HSE06 run on ZnCs2ClI3 in Immm, #71 finished: volume = 41.9 Å³/atom
r2SCAN run on Fe2AgS4 in Fd-3m (remark: not the ground state) finished: theoretical band gap = 0.00 eV